Compound & Symmetry & Case & Method & Remark & Result \\
\hline
clean monoclinic HfO2(001) & - & ordered monolayer of the thiol C6H5F9S (R-SH → RS* + H*, R = 1H,1H,2H,2H-perfluorohexyl, H* on a surface anion), 3.79 molecules per nm², 1 per cell & rev-vdW-DF2 & this kind of calculation missed its lab check; such tilts were far too large & tail tilt angle θ from the surface normal 25 deg \\
amorphous indium gallium zinc oxide with an atomic ratio of In:Ga:Zn = 3:2:1 & - & O atom (bonded to 2 In and 1 Ga; 2.62 Å from the defect) at interstitial H (charge -1; as a hydroxyl; nearest metals In at 2.6 Å, In at 2.6 Å, Ga at 2.7 Å, In at 2.7 Å and Ga at 3.0 Å) & r2SCAN & such values missed their lab check; a learned potential made the glass; it may ionize in a larger cell; metals trap two of the electrons, and in HSE06 such forms are almost never as stable as charge +1 & ¹⁷O quadrupole coupling C_Q (eQV_zz/h) 5.72 MHz; electric field gradient asymmetry parameter 0.26 \\
ring-opening of surface-bound cyclo[CCCCCHCH] into CCCHCHCC* on the silicon/titanium-terminated (0001) facet of Ti5Si3 & - & - & harmonic transition-state theory on optB88-vdW//rev-vdW-DF2 & the same calculation in rev-vdW-DF2 missed its lab check on barriers; the program warned about an electronic state & log₁₀ of the forward rate constant kf (s⁻¹) at 200 °C 3.7; log₁₀ of the forward rate constant kf (s⁻¹) at 300 °C 5.5; log₁₀ of the forward rate constant kf (s⁻¹) at 400 °C 6.8; 300 °C reverse rate constant, log10(k/s⁻¹) 0.2 \\
silylation channel of the gas-phase WOF4 + Si2Cl6 reaction leading to WO(SiCl3)F3 + SiCl3F & - & - & transition-state theory with Eckart tunneling on ωB97M-V//ωB97X-D3(BJ) & not checked against measurements & log10 P_rxn (per collision, T = 100 °C, high-pressure limit) -28.8; log10 P_rxn (per collision, T = 200 °C, high-pressure limit) -24.0; log10 P_rxn (per collision, T = 300 °C, high-pressure limit) -20.8; log10 P_rxn (per collision, T = 400 °C, high-pressure limit) -18.6 \\
trigonal Pt2Al3 & #164 & unsupported 0.85-nm-thick nanosheet with (01-12) faces, made, 12 atomic layers & RPBE on rescaled r²SCAN geometries & this method missed its lab check on elements' work functions & Φ 4.50 eV \\
ZnO in the rock-salt structure with Be occupying 1 of the 16 Zn sites in the cell & - & stress-free, space group R3m, pseudocubic axes a ≤ b ≤ c, single domain at 0 K and fixed strain & LDA & the same calculation in r2SCAN+rVV10 missed its lab check & average static dielectric constant 23.7; static relative permittivity along the a axis 23.7; static dielectric constant along b 23.7; static k value in the c direction 23.7 \\
reaction Ru(chd)(CO)3* → Ru(CO)3* + chd* on Ru(0001) precovered with 7.5 CO per nm² & - & 1.59 nm² cell, chd: 1,3-cyclohexadiene & harmonic transition-state theory on RPBE//rev-vdW-DF2 & the barrier may be too high, as the path starts above the reactants' lowest state; the path may rise further; only an estimate, as no saddle converged; may be too fast, as any rise to the separated fragments isn't counted; the reactant is unbound in this method, so this means little & log₁₀ of the forward rate constant kf (s⁻¹) at 200 °C -17.9; log₁₀ of the forward rate constant kf (s⁻¹) at 300 °C -12.4; log₁₀ of the forward rate constant kf (s⁻¹) at 400 °C -8.5 \\
rhombohedral Bi2Se3 & R-3m & Pd on Bi's site & DD-RSH-CAM & this method missed its lab check & minimum stable charge state -1 e \\